First-principles data

At the r2SCAN level, the (116) facet of Bi2 Ga2 Sn1 [I4/mmm] shows a r2SCAN molecular adsorption energy of CO2 of -0.10 eV.